Simulation summary

Calculations on the (100) surface of MgNiSi [P4/nmm] (7.7 Å film) with DFT-LDA yield a D(E) averaged from about 0.2 eV below to about 0.2 eV above EF of 0.468 states/eV per atom.

With WC, we obtain for a TiTa₂Ru₄Al(112̄0) slab [R3̄m, no. 166] (8.7 Å film) (remark: doubtful: it includes the strain energy of another functional's geometry) a surface energy per unit area of 2.80 J m⁻².

Calculations on a HfZr₂NbN₄(112̄0) slab [R3m, no. 160] (6.4 Å film) with r2SCAN+SOC yield a work function of 3.01 eV.

Calculations on Ba2Ga3Al4Ge [P-4m2] with SG4 (remark: doubtful) yield a D(E) averaged from about 0.4 eV below to about 0.4 eV above EF of 0.237 states/eV per atom.

With BEEF-vdW, we obtain for V4C3 [R-3m] a D(E) averaged from about 0.2 eV below to about 0.2 eV above EF of 0.502 states/eV per atom.

With SOGGA, we obtain for Ga incorporated on the Ti sublattice (Ga_Ti) in B11 TiAu [P4/nmm, no. 129] (1 in 16) a D(E) averaged from about 0.4 eV below to about 0.4 eV above EF of 0.618 states/eV per atom.

With DD-PBE0, we obtain for Bi incorporated on the vanadium sublattice (Bi_V) in MgVO₃ [Cmcm, no. 63] (1 in 8) (remark: doubtful) a calculated largest energy gap near the Fermi level of 3.738 eV.

With HSE06 hybrid DFT, we obtain for a PtAg₂(001) slab [P2/m, no. 10] (12.3 Å film) (remark: doubtful: it includes the strain energy of another functional's geometry) a surface energy per unit area of 1.13 J m⁻².

Calculations on a film, in (110) orientation, of LaCu₂ (about 13 Å thick, with Ag for the outermost Cu) with r2SCAN meta-GGA yield a work function of 3.44 eV.

Calculations on Ag incorporated on the Hf sublattice (Ag_Hf) in c-Hf₃N₄ (1 in 24) with r2SCAN meta-GGA (remark: doubtful) yield a substitutional energy of 9.25 eV.

With r2SCAN+D3(BJ), we obtain for Se incorporated on the Sb sublattice (Se_Sb) in CsSnSb [P3m1, no. 156] (1 in 9) (remark: doubtful) a net μ_spin per cell of 0.099 μ_B and a maximum atom-resolved spin moment of 0.008 μ_B.

With SevenNet-0 (machine-learned potential), we obtain for NiIn₃ [P4₂/mnm, no. 136] a Hill-averaged shear modulus GH of 10.13 GPa, a Young's modulus E in the Hill approximation of 28.98 GPa, an elastic stiffness coefficient c11 of 86.06 GPa, an elastic stiffness coefficient c12 of 69.94 GPa, an elastic stiffness coefficient c13 of 61.43 GPa and an elastic stiffness coefficient c33 of 73.58 GPa.